First-principles data

r2SCAN meta-GGA run on Ti3Fe4Si [Im-3m] finished: shear modulus = 140 GPa, Young's modulus = 348 GPa
HSE06+D3 run on SrSnO2 [Pmmn] finished: energy of formation = -2.06 eV per atom
HSE06 hybrid DFT run on Y7Cu16O29(BO3) [P1] (remark: the magnetic order is undecided) finished: largest atomic moment = 0.71 μB, magnetisation = 0.00 T
r2SCAN meta-GGA run on chalcopyrite ZnSnAs2 [I-42d] finished: net moment = 0.00 μB per atom